We ran ωB97X-D3(BJ) on gaseous ZrCp(OH) (name: (cyclopentadienyl)(hydroxo)zirconium) and found that its Hirshfeld atomic charge of Zr is 0.38 e, its Hirshfeld charge on the Cp ligand is -0.12 e, its hydroxo ligand Hirshfeld charge q(OH) is -0.25 e, its unpaired spin population on zirconium from Hirshfeld analysis is 1.74, its sum of Hirshfeld atomic spin populations over the Cp ligand is 0.23 and its Hirshfeld Nα − Nβ for the hydroxo ligand is 0.03.
When a Ga atom (in a molecule with no bond to the surface; bonded to 3 C) of intact adsorbed GaMe3 on amorphous SiO2 with 4.1 OH per nm² (coverage 0.69 per nm²) is calculated with HSE06 ΔSCF on r²SCAN+rVV10 geometries (remark: its lab check passed, but had no case like this; one small patch, and a learned potential made the glass; the surface is metastable, as it has a lower form; its calibration, in a metal, may not carry over), the binding energy Eb of the gallium 2p3/2 level with respect to the vacuum level of the surface without adsorbates (calibrated to one measured line) is 1122.24 eV.